DFT results

Task: estimate the MS-B86bl result for Y2Sc4In2PN [I4/mmm] (remark: doubtful: the cell and its end members may not have kept one structure).
Answer: YSc<sub>2</sub>InN–YSc<sub>2</sub>InP mixing energy (P4/mmm endmembers as reference) -5.043 meV/atom